Formula; System; Method; Remark; Bader charge on the adsorbate (net) [e]; Adsorbate-induced work function change [eV]; Highest harmonic wavenumber of the adsorbate [1/cm]
Mo((CH3)3CN)2Cl2 adsorbed on Mo(110) precovered with 9.1 O per nm²; 1.75 nm² cell; rev-vdW-DF2; "an adsorbed state may be short-lived; it may split as it lands"; -1.36; -0.80; 3071
Ru(CH2CHCH2)2(cod) adsorbed on Ru(0001) precovered with 7.5 CO per nm²; 1.59 nm² cell, cod: 1,5-cyclooctadiene; rev-vdW-DF2; -; 0.44; -1.39; 3136